DFT results

bare Ru(0001) slab, reaction Ru(EtCp)2 → C14H17Ru* + H* (by C-H scission; Ru(EtCp)2 = bis(ethylcyclopentadienyl)ruthenium) at a full inhibitor layer of 1-hexene (bound by BuCHCH2 → C6H11* + ½ H2; 4.4 per nm²), less one molecule per cell,, lateral cell area: 1.57 nm² | r²SCAN+rVV10 (remark: an unconfirmed saddle) | C–H distance of the forming or breaking bond in the activated complex: 1.58 Å | H–Ru distance of the forming or breaking bond in the activated complex: 1.70 Å | C–Ru distance of the forming or breaking bond in the activated complex: 2.30 Å
bare W(110) slab, reaction HfCp(NMe2)3 → C11H22HfN3* + H* (by C-H scission; HfCp(NMe2)3 = (cyclopentadienyl)tris(dimethylamido)hafnium) at a full inhibitor layer of aniline (bound by aniline → C6H6N* + ½ H2; 2.7 per nm²), less one molecule per cell,, lateral cell area: 1.48 nm² | r²SCAN+rVV10 (remark: an unconfirmed saddle) | C–H distance of the forming or breaking bond in the activated complex: 1.51 Å | H–W distance of the forming or breaking bond in the activated complex: 1.86 Å | C–W distance of the forming or breaking bond in the activated complex: 2.20 Å